DFT results

MnTiVSe4 (P1), Cd_Ti center, 1 out of 4 by HISS => calculated widest gap near the Fermi level 1.668 eV, calculated gap between filled and empty levels 1.668 eV, net spin moment of the cell 0.000 μB, largest spin moment on one atom 4.652 μB